{"compound": "SrCaNi2C2", "space_group": "Fmmm", "method": "vdW-DF-cx", "formation energy per atom [eV/atom]": 0.0}
{"compound": "ordered MgSe0.6Te0.4", "space_group": "R3m", "method": "MACE-MPA-0 (machine-learned potential)", "formation energy per atom [eV/atom]": -1.1}
{"compound": "Ta2Mo3IrAl2", "space_group": "P4mm", "method": "vdW-DF-cx", "remark": "doubtful: it includes the strain energy of another functional's geometry", "formation energy per atom [eV/atom]": -0.2}
{"compound": "MnPd7", "space_group": "Fm-3m", "method": "hybrid DFT (HSE06)", "remark": "not the ground state", "formation energy per atom [eV/atom]": -0.3}
{"compound": "Pt4Te3SSe4", "space_group": "Cm", "method": "rVV10", "formation energy per atom [eV/atom]": -0.3}
{"compound": "VFe2", "space_group": "I4/mmm", "method": "TM", "remark": "doubtful", "formation energy per atom [eV/atom]": -0.1}
{"compound": "Cd2Zn2SeTe3", "space_group": "P3m1", "method": "BEEF-vdW", "formation energy per atom [eV/atom]": -0.5}
{"compound": "CdHg4Zn3Te8", "space_group": "R3m", "method": "DFT (PBEsol)", "formation energy per atom [eV/atom]": -0.2}
{"compound": "Ir3PtSi4", "space_group": "P4/mmm", "method": "rVV10", "remark": "doubtful: it includes the strain energy of another functional's geometry", "formation energy per atom [eV/atom]": -0.1}
{"compound": "Sc2O3", "space_group": "C2/m", "method": "MACE-MPA-0+D3(BJ) (machine-learned potential)", "formation energy per atom [eV/atom]": -3.7, "experiment": "Sc2O3 (cubic, Ia-3): formation enthalpy = -1909 kJ/mol"}
{"compound": "InAl2PBi2", "space_group": "P3m1", "method": "WC", "remark": "doubtful: it includes the strain energy of another functional's geometry", "formation energy per atom [eV/atom]": 0.0}
{"compound": "Mg2HgZn3Te6", "space_group": "P3m1", "method": "r²SCAN+rVV10", "formation energy per atom [eV/atom]": -0.6}
{"compound": "Na2Cu2SnTe4", "space_group": "C2/m", "method": "MACE-MPA-0 (machine-learned potential)", "formation energy per atom [eV/atom]": -0.4}
{"compound": "LaYIrPd", "space_group": "F-43m", "method": "SCAN", "formation energy per atom [eV/atom]": -0.9}
{"compound": "Ti2Ag2Cu2InAl", "space_group": "P-4m2", "method": "hybrid DFT (HSE06)", "formation energy per atom [eV/atom]": -0.1}
{"compound": "P2Te2O7", "space_group": "C2/m", "method": "r²SCAN+rVV10", "formation energy per atom [eV/atom]": -1.1}